DFT results

Q: What does DFT (PBE) give for niobium monophosphide (I4₁md) (-1.5% (110) biaxial strain)?
A: The lattice constant a is 3.329 Å, the lattice constant c is 11.26 Å, the density is 6.595 g/cm³, the mean distance to the nearest neighbour is 2.505 Å, the shortest distance from P to its first shell of neighbours is 2.505 Å and the longest distance from P to its first shell of neighbours is 2.553 Å.
In experiments on unstrained NbP (NbP type, room-temperature phase, I41md), a = 3.325, c = 11.38 Å. In experiments on unstrained NbP (β, I41md), the density is 6.48 g/cm³.

Q: What does r2SCAN meta-GGA give for Ta2NbN3 (P3) (-1.6% uniaxial strain along [11-20])?
A: The lattice constant a is 5.217 Å, the lattice constant c is 5.835 Å, the density is 12.13 g/cm³, the mean distance to the nearest neighbour is 2.075 Å, the shortest distance from Nb to its first shell of neighbours is 2.035 Å and the longest distance from Nb to its first shell of neighbours is 2.185 Å.

Q: What does DFT (PBE) give for alpha-manganese monosulfide (Fm3̄m) (at p = 3 GPa) (remark: not the ground state)?
A: The lattice constant a is 5.012 Å, the density is 4.589 g/cm³, the mean distance to the nearest neighbour is 2.506 Å, the shortest distance from Mn to its first shell of neighbours is 2.506 Å, the longest distance from Mn to its first shell of neighbours is 2.506 Å and the change in volume is -4.441 %.
Experiment gives MnS (cubic, Fm-3m) at ambient pressure a density of 3.99 g/cm³ (theoretical density). Experiment gives MnS (α, rock-salt (B1), Fm-3m) at ambient pressure a = 5.223 Å (above the Neel temperature).

Task: estimate the PBE+D3(BJ) result for Ta₄S₃Se₅ (Pm) (-0.5% (001) biaxial strain).
Answer: lattice constant a 5.822 Å, lattice constant b 3.359 Å, lattice constant c 12.54 Å, density 8.225 g/cm³, mean distance to the nearest neighbour 2.512 Å and shortest distance from S to its first shell of neighbours 2.449 Å

Task: estimate the DFT (PBEsol) result for SnPtCo₂O₄ (C2/m).
Answer: lattice constant a 12.46 Å, lattice constant b 2.899 Å, lattice constant c 4.826 Å, density 9.525 g/cm³, mean distance to the nearest neighbour 1.945 Å and β of the conventional cell 97.65 °

Task: estimate the DFT (PBEsol) result for Cd₃HgTe₄ (P3m1) (+0.5% (0001) biaxial strain).
Answer: lattice constant a 4.614 Å, lattice constant c 29.98 Å, density 6.298 g/cm³, mean distance to the nearest neighbour 2.820 Å, shortest distance from Te to its first shell of neighbours 2.819 Å and longest distance from Te to its first shell of neighbours 2.829 Å

Task: estimate the DFT (PBE) result for Mn₂₁Ge₂C₆ (Fm3̄m).
Answer: lattice constant a 10.46 Å

Task: estimate the DFT (PBE) result for ZrSnHf₂Si₄O₁₆ (Immm) (-1.2% (001) biaxial strain).
Answer: lattice constant a 6.316 Å, lattice constant b 6.489 Å, lattice constant c 11.99 Å, density 6.320 g/cm³, mean distance to the nearest neighbour 1.848 Å and shortest distance from Hf to its first shell of neighbours 2.042 Å

Q: What does DFT (PBE) give for Sc5N4P (R-3m)?
A: The lattice constant a is 3.243 Å, the lattice constant c is 41.80 Å, the density is 4.081 g/cm³, the mean distance to the nearest neighbour is 2.273 Å, the shortest distance from P to its first shell of neighbours is 2.647 Å and the longest distance from P to its first shell of neighbours is 2.647 Å.

Q: What does DFT-LDA give for Zr6TiN7 (R-3m)?
A: The lattice constant a is 3.174 Å, the lattice constant c is 54.28 Å, the density is 7.293 g/cm³, the mean distance to the nearest neighbour is 2.235 Å, the shortest distance from N to its first shell of neighbours is 2.163 Å and the longest distance from N to its first shell of neighbours is 2.263 Å.

Q: What does DFT (PBEsol) give for InAlSb₂ (I4̄2d)?
A: The lattice constant a is 6.339 Å, the lattice constant c is 12.66 Å, the density is 5.031 g/cm³, the mean distance to the nearest neighbour is 2.709 Å, the shortest distance from Al to its first shell of neighbours is 2.672 Å and the longest distance from Al to its first shell of neighbours is 2.672 Å.

Task: estimate the DFT (PBEsol) result for Pb₂AsNbO₆ (Pmm2).
Answer: lattice constant a 4.024 Å, lattice constant b 8.116 Å, lattice constant c 4.406 Å, density 7.825 g/cm³ and mean distance to the nearest neighbour 1.997 Å

Task: estimate the DFT (PBE) result for AgSbSeTe (P3m1) (+2% (0001) biaxial strain).
Answer: lattice constant a 4.320 Å, lattice constant c 6.783 Å, density 6.607 g/cm³, mean distance to the nearest neighbour 2.974 Å, shortest distance from Se to its first shell of neighbours 2.950 Å and longest distance from Se to its first shell of neighbours 2.980 Å

Q: What does DFT (PBEsol) give for NbTi3Si4 (Pmmm)?
A: The lattice constant a is 3.549 Å, the lattice constant b is 4.312 Å, the lattice constant c is 7.568 Å, the density is 5.002 g/cm³, the mean distance to the nearest neighbour is 2.585 Å and the shortest distance from Nb to its first shell of neighbours is 2.622 Å.

Task: estimate the DFT (PBEsol) result for Mg₂CdZnS₄ (P4mm) (at p = 3 GPa).
Answer: lattice constant a 3.646 Å, lattice constant c 10.31 Å, density 4.298 g/cm³, mean distance to the nearest neighbour 2.527 Å, shortest distance from Zn to its first shell of neighbours 2.481 Å and longest distance from Zn to its first shell of neighbours 2.578 Å

Q: What does DFT (PBEsol) give for RhPt (P4/mmm) (-0.8% biaxial strain in the (110) plane)?
A: The lattice constant a is 2.724 Å, the lattice constant c is 3.812 Å, the density is 17.50 g/cm³, the mean distance to the nearest neighbour is 2.698 Å, the shortest distance from Rh to its first shell of neighbours is 2.698 Å and the longest distance from Rh to its first shell of neighbours is 2.724 Å.